DFT results

DFT (r2SCAN) gives PdIr2O6 [P321] a distance between the nearest iridium and oxygen atoms of 1.96 Å and a distance between the nearest palladium and oxygen atoms of 1.99 Å.

r2SCAN+U predicts that Ag₄Co₂F₉ [C2/c] has an electronic DOS at the Fermi energy of 0.41 per eV per atom.

r2SCAN+rVV10 predicts that the 119Sn Mössbauer spectrum of YGaSnBr6 [P42nm] has an isomeric shift of Sn referred to CaSnO₃ or SnO₂ of 4.21 mm/s, a ΔEQ(Sn) of 0.21 mm/s, an EFG Vzz (Sn) of -2.23 ×10²¹ V/m² and a quadrupole asymmetry parameter for tin of 0.97.

DFT (r2SCAN) gives Zr3CTe3 [P21/m] a Zr 4d electron count per atom (filled states) of 2.9, a C 2p electron count per atom (filled states) of 3.3, a carbon 2p band centre (filled states only, Fermi level at zero) of -3.31 eV, a Te 5s electron count per atom (filled states) of 1.8, a tellurium 5s band centre (filled states only, Fermi level at zero) of -11.24 eV and a Te 5p electron count per atom (filled states) of 4.4.

DFT (r2SCAN) gives NiPtZnIn [F4̄3m] an imaginary part of the dielectric constant due to interband transitions at 3 eV of 9.2 and an imaginary part of the dielectric constant due to interband transitions at 5 eV of 11.

DFT (r2SCAN) gives AgBiCu₂F₈ [I422] an electron effective mass in the ab plane of 13 m_e and a me*[001] of 35 m_e.

As measured, NiF2 (P42/mnm) has a density of 4.72 g/cm³ (pycnometry in benzene). r2SCAN+U predicts that rutile-type nickel(II) fluoride has a distance to the convex hull of 0.0 meV per atom and a calculated density of 4.81 g/cm3.

r2SCAN with spin–orbit coupling predicts that BiAuSe₂ [R3̄m] has a spin splitting of the valence band of 0.00 meV, a linear-in-k valence-band spin-splitting parameter of 0.00 eV Å, a conduction band spin-splitting energy of 0.00 meV and a spin-splitting coefficient αCB of 0.00 eV Å.

r2SCAN+rVV10 predicts that CsLuSe₂ [R3̄m] has a me* (DOS) of 1.1 m_e, an electron effective density of states (Nc) at 300 K of 2.9e+19 cm^-3, an energy separation to the next conduction band of 1.75 eV, a hole effective mass mh* of 0.68 m_e, a valence-band density-of-states effective mass of 1.4 m_e and an effective DOS Nv (T = 300 K) of 4.4e+19 cm^-3.

r2SCAN+rVV10 gives K₄La₃NpSe₈ [R3̄m] a size of the spin moment per neptunium atom with spin-orbit interaction included of 3.60 μB and a total spin magnetic moment with spin-orbit coupling of 3.87 μB per formula unit.

DFT (r2SCAN) gives Ti6ZnBi [Pm-3] a shear elastic modulus of 51.5 GPa, an elastic modulus (E) of 132 GPa, a Poisson's coefficient ν of 0.29, a calculated density of 6.66 g/cm3, a bulk modulus B of 103 GPa and an A^U of 0.16.

DFT (r2SCAN) predicts that TlCoUS₃ [Cmcm] has a Tl 6s electron count per atom (filled states) of 1.9, a thallium 6s band centre (filled states only, Fermi level at zero) of -5.49 eV, a Tl 6p electron count per atom (filled states) of 0.8, a Co 3d electron count per atom (filled states) of 7.6, a cobalt 3d band centre (filled states only, Fermi level at zero) of -2.52 eV and a U 6d electron count per atom (filled states) of 2.5.

DFT (r2SCAN) predicts that WFe₅Ir₆ [Immm] has a product of resistivity and electron mean free path along the least favourable axis of 28.4 ×10⁻¹⁶ Ω m².

hybrid DFT (HSE06) gives Pd2IrSe2 [Ibam] a calculated band gap of 0.00 eV.

r2SCAN+rVV10 gives C₂₀H₂₂N₈Pd [P1̄] a splitting of the top two valence bands of 0.39 eV.

r2SCAN+rVV10 predicts that β-krypton difluoride has an electron effective mass in the ab plane of 0.85 m_e and a me*[001] of 12 m_e.

DFT (r2SCAN) gives ordered Ba₀.₅Sr₀.₅CeO₃ [P2₁/m] an average Ba Bader charge of 1.56 e, an average Sr Bader charge of 1.62 e, an average Ce Bader charge of 2.32 e and an average O Bader charge of -1.30 e.

r2SCAN+U gives La₄CoMn₃O₁₂ [P1̄] a formation energy per atom of -2.93 eV/atom.

r2SCAN+U+rVV10 predicts that Cs₂InVI₆ [C2/m] has a distance between the nearest vanadium and iodine atoms of 2.79 Å, a distance between the nearest indium and iodine atoms of 3.18 Å and a distance between the nearest cesium and iodine atoms of 3.92 Å.

DFT (r2SCAN) predicts that V₃Ru₄Si [R3̄m] has an orbital-resolved DOS at EF for V 3d (eV⁻¹ per V atom) of 1.19, an orbital-resolved DOS at EF for Ru 4d (eV⁻¹ per Ru atom) of 0.41 and an orbital-resolved DOS at EF for Si 3p (eV⁻¹ per Si atom) of 0.029.

DFT (r2SCAN) predicts that ordered Na₀.₂₅Li₀.₇₅NH₂ [I4̄] has a me* (DOS) of 0.56 m_e, an electron effective density of states (Nc) at 300 K of 1e+19 cm^-3, an energy separation to the next conduction band of 2.12 eV, a hole effective mass mh* of 5.3 m_e, a valence-band density-of-states effective mass of 13 m_e and an effective DOS Nv (T = 300 K) of 1.1e+21 cm^-3.

DFT (r2SCAN) gives Y6GeAs2S3 [C2/m] an orbital-resolved DOS at EF for Y 4d (eV⁻¹ per Y atom) of 0.41, an orbital-resolved DOS at EF for Ge 4s (eV⁻¹ per Ge atom) of 0.002, an orbital-resolved DOS at EF for Ge 4p (eV⁻¹ per Ge atom) of 0.12, an orbital-resolved DOS at EF for As 4s (eV⁻¹ per As atom) of 0.002, an orbital-resolved DOS at EF for As 4p (eV⁻¹ per As atom) of 0.073 and an orbital-resolved DOS at EF for S 3p (eV⁻¹ per S atom) of 0.053.

DFT (r2SCAN) gives TiCuGa [P6₃/mmc] a formation energy per atom of -0.38 eV/atom.

r2SCAN+rVV10 predicts that C₁₄H₁₄AgClN₄O₆ [C2/c] has a splitting of the top two valence bands of 0.00 eV.

r2SCAN+rVV10 gives N₂H₇I [Pbcn] an average N Bader charge of -1.18 e, an average H Bader charge of 0.44 e and an average I Bader charge of -0.74 e.

DFT (r2SCAN) predicts that Sc₃ZrIr [C2/m] has a bare plasma frequency ωpl of 2.65 eV, a Fermi-surface rms average of vF of 2.47 ×10⁵ m/s, a product of resistivity and mean free path of 19.0 ×10⁻¹⁶ Ω m², a lowest plasma frequency ωp of 1.81 eV, a plasma frequency along the direction where it is highest of 3.58 eV and a resistivity–mean free path product along the best axis of 11.2 ×10⁻¹⁶ Ω m².

r2SCAN+U gives manganous phosphate (Mn₃(PO₄)₂) [P2₁/c] a stiffness coefficient c46 of 0.7 GPa.

r2SCAN+rVV10 gives Ho2MgSe4 [Fd-3m] an electron effective mass of 0.40 m_e.

DFT (r2SCAN) predicts that SrPt₂CuSi₂ [P3̄m1] has a Pt 5d electron count per atom (filled states) of 9.1, a platinum 5d band centre (filled states only, Fermi level at zero) of -4.30 eV, a Cu 3d electron count per atom (filled states) of 9.7, a copper 3d band centre (filled states only, Fermi level at zero) of -3.29 eV, a Si 3p electron count per atom (filled states) of 3.1 and a silicon 3p band centre (filled states only, Fermi level at zero) of -4.05 eV.

DFT (r2SCAN) predicts that Ta5W [P4/mmm] has a product of resistivity and electron mean free path along the least favourable axis of 10.4 ×10⁻¹⁶ Ω m².

DFT (r2SCAN) gives V4Cr2Ga [R-3m] an imaginary part of the dielectric constant due to interband transitions at 3 eV of 25 and an imaginary part of the dielectric constant due to interband transitions at 5 eV of 9.8.

hybrid DFT (HSE06) predicts that C₅H₆OS₂ [Pna2₁] has a calculated lowest direct bandgap of 4.03 eV and a calculated fundamental gap including spin–orbit effects of 3.97 eV.